tetragonal (P4mm) PbTiO3(001) sandwiched between RuO2-terminated SrRuO3(001) electrodes under short-circuit conditions, 17 cation planes thick, ending in PbO, cubic perovskite SrRuO3 strained to fit the film, abrupt single-domain model, with Ba in place of all the outermost cations at its top interface | LDA on r2SCAN+rVV10 geometries (remark: not checked against measurements; carriers spilled into the film in r2SCAN+rVV10, so barriers and fields reflect a pinned band edge, not the interface; sensitive to spin; a band edge is near the Fermi level in r2SCAN+rVV10, so carriers may spill into the film) | difference between the polarities in the two interfaces' mean electron barrier (polarized up minus down) -0.29 eV
SiHCl2* → SiHCl* + Cl* on the Si-terminated tetragonal MoSi2(112) surface | optB88-vdW//rev-vdW-DF2 (remark: the same calculation in rev-vdW-DF2 missed its lab check; no saddle, as the path falls straight to the products) | energy of the proposed path's top above the adsorbed reactant 0.26 eV
the gas-phase reaction SiI3OCH(CH3)2 → CH3CHCH2 + SiI3OH | PBE0-D3(BJ) | magnitude of the transition state's imaginary frequency 1124 cm-1 | C-H distance in the transition state (breaking bond) 1.223 Å | C-O distance in the transition state (breaking bond) 2.263 Å | O-H distance in the transition state (forming bond) 1.519 Å
Sb_Mo defect in a free-standing 2H-MoTe2 monolayer | HSE06 (remark: such values missed their lab check) | transition level above valence band (+2/+1) -0.35 eV | transition level below conduction band (+2/+1) 1.92 eV | transition level relative to the vacuum level (+2/+1) -5.57 eV | transition level above valence band (+1/0) 0.17 eV | transition level below conduction band (+1/0) 1.40 eV | transition level relative to the vacuum level (+1/0) -5.04 eV
polar orthorhombic (Pca21) Hf0.5Zr0.5O2 with Ce on 12.5% of the cation sites, (001) film at +2% biaxial strain, one quasi-random Hf14Zr14Ce4O64 cell | r²SCAN (remark: not checked against measurements) | mean static permittivity (at fixed strain) 29.5 | static permittivity normal to the film (at fixed strain) 31.4 | mean optical permittivity 5.14 | static permittivity along the long axis a (at fixed strain) 23.7 | static permittivity along b (at fixed strain) 33.5 | static permittivity along the polar axis c (at fixed strain) 31.4
HF + Ga(OH)2(SbH2)(H2O) → GaF(OH)2(H2O) + SbH3 (in water), purely implicit solvation in pure water, undissociated molecules at 1 M | PBE0-D3(BJ)/SMD//B3LYP-D4 (remark: checked against only a few measurements; the continuum hydrates HF too weakly) | Gibbs energy of reaction at 25 °C -29.3 kJ/mol
shorted MFM stack of CoAl(110)/o-ZrO2(001) (Pca21)/CoAl(110), single-domain film of 8 cation layers, sharp interfaces, CoAl (CsCl structure) strained to the film lattice, P relative to cubic fluorite | PBEsol with a finer k-mesh on r2SCAN+rVV10 geometries (remark: the same calculation in r2SCAN+rVV10 missed its lab check; the electrode is strained by up to 6.5%; sensitive to spin; includes any change in the interface's bonding) | change in the electron barrier on polarization switching (pointing away from the electrode minus toward it) -0.72 eV
6-atom Ru cluster on the bare IrO2(110) surface, lowest-energy isomer identified, without surface reaction | PBEsol (remark: the same calculation in r2SCAN+rVV10 missed its lab check; may include a change of the surface itself; the thin slab distorts) | binding energy per atom against isolated adatoms (positive if bound) 1.58 eV | energy to detach one atom as an isolated adatom 2.18 eV